DFT results

CuAg (space group Pmma)
functional: EAM (force field)
mixing energy relative to Ag and Cu in the P63/mmc structure: 115.3 meV per atom